Computed values

## Na2Sb(AsF6)F6 [R-3]
r²SCAN results
atomic volume: 14 Å^3/atom